Simulation summary

## Ga2Al4N3As3 (Cm), under uniaxial strain of +1% in the [010] direction
r2SCAN results
longest center-to-vertex distance in the As coordination polyhedron: 2.485 Å
average transverse strain: -0.302 %

## PbCd2SnSe4 (lead cadmium tin selenide) (Pmmm)
LAK results
remark: doubtful: it includes the strain energy of another functional's geometry
ΔE_f: -0.5 eV atom⁻¹

## AlB4N3As2 (R3m)
GFN1-xTB (tight binding) results
V/N: 10 Å^3/atom

## Hf-Ti-Au compound HfTiAu2 (C2/m), under uniaxial strain of +1.2% in the [100] direction
HISS results
near-Fermi-level density of states (DOS, window half-width ≈ 0.2 eV): 0.289 states/eV per atom
spin polarization around the Fermi energy: -6.98 %
highest spin magnetic moment among all atomic sites: 1.382 Bohr magnetons

## Li5CoSeO2 (P4/mmm)
MS-PBEl results
ΔE_f: -1.4 eV atom⁻¹

## SnHfMoS6 (tin hafnium molybdenum sulfide) (P3m1)
rVV10 results
V/N: 22 Å^3/atom

## Rb2NaCrI6 (rubidium sodium chromium iodide) (P-3m1)
HSE06 results
total magnetic moment per atom: 0.3 μ_B/atom

## Mg-Ti-Hg compound Mg2TiHg (P4/mmm)
MS2 results
ΔE_f: -0.1 eV atom⁻¹